Computed values

1. NaLi3Pa2Te6 (C2/m): r2SCAN+rVV10 conduction-band effective mass 3.60 m_e
2. U(PO4)(OH) (Cmce): r2SCAN+U conduction-band effective mass 20.00 m_e
3. CoMn2O4 (I41/amd): r2SCAN+U conduction-band effective mass 1.20 m_e
4. RbAlAs2O7 (P-1): r2SCAN conduction-band effective mass 0.51 m_e